DFT results

Compound	Space group	System	Functional	Volume [Å³/atom]
AlBN$_2$	Pm, monoclinic	2.5 GPa	r2SCAN+rVV10	9.2